We ran r2SCAN+U on tetragonal K2NaVOF5 (space group I4mm, No. 107) and found that its number of electrons in occupied 3p states per K atom is 6.0, its occupied K 3p band center relative to the valence band maximum is -12.44 eV, its number of electrons in occupied 3d states per V atom is 2.9, its occupied V 3d band center relative to the valence band maximum is -3.50 eV, its number of electrons in occupied 2p states per O atom is 4.7 and its occupied O 2p band center relative to the valence band maximum is -3.09 eV.

We ran r2SCAN on Sc3Ni11Si4 (space group P63/mmc) and found that its unscreened intraband plasma energy is 1.99 eV, its unscreened plasma energy (minimum over polarisation directions) is 1.72 eV, its lowest plasmon energy ħω_pl is 16.47 eV, its −Re(ε)/Im(ε) at a wavelength of 633 nm is 0.31, its solar absorptance αs (opaque) is 36 % and its visible transmittance T_vis at a film thickness of 10 nm is 22 %.

We ran r2SCAN on K2Be(SO4)2·2H2O (space group P21/c) and found that its ΔHf is -1.73 eV per atom. Experimentally, K2Be(SO4)2(H2O)2 (phase not stated) has a formation enthalpy of -3272 kJ/mol (298 K).

When NaYbP2S6 (space group P-1) is calculated with r2SCAN, the magnitude of the Yb spin magnetic moment with spin-orbit coupling is 0.60 μB and the total spin moment (SOC included) is 0.88 μB per formula unit.

When orthorhombic CrCoP2 (space group Pmn2_1, No. 31) is calculated with r2SCAN, the DOS at the Fermi level is 0.35 per eV per atom.

We ran r2SCAN+U on Gd5Mo2O12 (space group P1) and found that its Bader volume averaged over Gd sites is 14.7 Å^3, its Bader volume averaged over Mo sites is 9.7 Å^3 and its Bader volume averaged over O sites is 14.1 Å^3.

When Fe4CuZn5 (space group P4/mmm) is calculated with r2SCAN, the worst-axis resistivity scaling figure of merit ρ0 × λ is 25.3 ×10⁻¹⁶ Ω m².

We ran r2SCAN+U+rVV10 on tetragonal Rb2TlMn2Cl7 (space group I4/mmm, No. 139) and found that its volume is 27.1 Å^3/atom.